Simulation summary

At the r²SCAN+rVV10 level, UNa2I6 [R-3, no. 148] shows an average volume per atom of 39.6 A^3/atom.